Relaxed structures from a DFT study of the aqueous oxidation of the Zn-Se bond of Zn(OH)(H2O)2-SeH (a cluster model of ZnSe) by Br2; 3 further explicit waters, multistep oxidation

They can include metastable forms and fragments. Learned potentials proposed many of the starting structures.

The reactants' complex (2 Br, 12 H, 6 O, 1 Se and 1 Zn atoms, singlet), relaxed in B3LYP-D4 in a continuum of water:
22
pbc="F F F"
O 0.998 -1.314 1.006
Zn -0.833 -1.362 0.394
O -0.768 -0.289 -1.428
O -1.82 0.124 1.444
Se -2.187 -3.332 0.123
Br 0.547 -1.809 -3.081
Br 1.778 -3.202 -4.558
O -0.217 2.064 2.272
O 0.681 1.874 -1.331
O 1.91 1.083 0.92
H 1.539 -1.975 0.552
H -1.638 -0.085 -1.809
H -0.24 0.577 -1.417
H -1.242 0.875 1.778
H -2.31 -0.206 2.214
H -3.381 -2.573 -0.293
H -0.46 2.922 1.892
H 0.632 1.811 1.826
H 1.261 1.661 -0.553
H 1.277 1.921 -2.095
H 2.838 1.137 1.187
H 1.634 0.096 0.954

The products' complex (2 Br, 12 H, 6 O, 1 Se and 1 Zn atoms, singlet), relaxed in B3LYP-D4 in a continuum of water:
22
pbc="F F F"
O -0.337 0.235 -1.19
Zn -0.283 -1.232 0.059
O 1.492 -2.207 0.065
O -0.207 -0.155 1.826
Se -3.849 -0.506 0.621
Br -2.077 -2.868 0.107
Br -5.071 1.625 0.795
O 3.432 -0.466 -0.117
O 2.04 1.312 -1.582
O -1.019 2.095 0.608
H -0.847 0.043 -1.989
H 1.634 -2.772 0.842
H 2.991 0.239 -0.668
H -0.553 0.751 1.59
H -0.778 -0.489 2.536
H -3.296 -0.118 -0.686
H 4.184 -0.774 -0.645
H 2.285 -1.58 0.014
H 2.001 2.199 -1.195
H 1.117 0.93 -1.467
H -0.882 1.516 -0.194
H -1.978 2.221 0.67

An intermediate (2 Br, 12 H, 6 O, 1 Se and 1 Zn atoms, singlet), relaxed in B3LYP-D4 in a continuum of water:
22
pbc="F F F"
O 0.827 -0.358 1.12
Zn -1.02 -0.273 0.566
O -1.322 0.984 -0.996
O -1.932 0.813 2.055
Se -2.181 -2.4 -0.036
Br -0.948 -2.358 -2.205
Br 0.521 -1.938 -4.639
O 0.383 1.068 3.345
O 0.64 0.909 -2.727
O 2.475 0.513 -0.773
H 1.077 -1.268 1.342
H -1.432 1.911 -0.732
H -0.592 0.971 -1.699
H -1.196 1.023 2.699
H -2.617 0.342 2.557
H -1.197 -3.253 0.659
H 0.723 0.553 2.558
H 0.807 1.938 3.292
H 0.604 0.119 -3.305
H 1.382 0.736 -2.09
H 1.88 0.156 -0.046
H 3.117 -0.191 -0.946

An intermediate (2 Br, 12 H, 6 O, 1 Se and 1 Zn atoms, singlet), relaxed in B3LYP-D4 in a continuum of water:
22
pbc="F F F"
O 1.759 0.422 -1.72
Zn 0.68 0.733 -0.193
O 1.455 1.792 1.352
O 0.049 -0.982 0.669
Se -1.524 2.035 -0.52
Br -2.708 -0.133 2.309
Br -2.432 0.566 -2.148
O -0.273 1.883 3.337
O 0.847 -1.555 -3.195
O -0.422 -2.803 -1.169
H 1.934 1.242 -2.205
H 2.305 1.455 1.679
H 0.834 1.821 2.145
H -0.773 -0.86 1.2
H -0.146 -1.713 0.002
H -2.143 1.273 0.651
H -1.007 1.26 3.127
H 0.09 1.567 4.179
H 1.19 -0.755 -2.686
H 0.223 -1.199 -3.845
H 0.031 -2.406 -1.964
H 0.032 -3.643 -1.004

An intermediate (2 Br, 12 H, 6 O, 1 Se and 1 Zn atoms, singlet), relaxed in B3LYP-D4 in a continuum of water:
22
pbc="F F F"
O 0.317 1.109 -1.06
Zn -0.465 0.156 0.538
O -2.375 0.852 0.473
O 0.466 0.457 2.168
Se -0.765 -2.298 -0.168
Br -0.661 -1.602 -2.796
Br -0.646 -3.018 2.309
O 3.054 0.388 1.706
O 2.906 1.373 -0.789
O -3.455 0.144 -1.842
H 0.141 0.591 -1.869
H -2.927 0.544 1.21
H -2.849 0.58 -0.369
H 3.399 0.786 -1.382
H 0.252 -0.252 2.793
H 0.676 -2.575 -0.291
H 3.483 0.986 2.336
H 2.07 0.413 1.935
H 3.051 1.007 0.128
H -4.226 -0.44 -1.761
H -2.767 -0.409 -2.262
H 1.323 1.208 -1.004

An intermediate (2 Br, 12 H, 6 O, 1 Se and 1 Zn atoms, singlet), relaxed in B3LYP-D4 in a continuum of water:
22
pbc="F F F"
O -0.089 -1.665 -1.018
Zn -0.449 -0.024 -0.013
O -0.644 1.768 1.119
O 0.159 1.303 -1.622
Se 2.419 0.25 0.795
Br 2.933 -2.015 1.296
Br 0.47 0.994 4.118
O -2.535 0.159 -0.486
O -0.851 -1.006 1.873
O 1.417 -0.703 -2.9
H 0.316 -2.341 -0.457
H -0.136 2.498 0.729
H 1.082 -0.988 -3.763
H 0.636 0.712 -2.265
H -0.594 1.672 -2.109
H 1.932 0.551 2.178
H -2.851 1.075 -0.555
H -0.515 -1.916 1.904
H -2.779 -0.261 -1.327
H -0.461 -0.552 2.659
H 0.868 -1.208 -2.211
H -0.327 1.697 2.053
